Simulation summary

| formula | space group | functional | lowest optical phonon at the zone centre (negative if imaginary) [cm⁻¹] |
|---|---|---|---|
| NaC2S2 | C2/m | PBEsol | 67.29 |